Calculated properties

Within the bands' velocities (r2SCAN, with PBEsol's spin-orbit correction), TiBi$_{4}$ (P4/mcc, tetragonal) is found to have a plasma energy in r2SCAN, with any correction for spin-orbit coupling of 2.92 eV.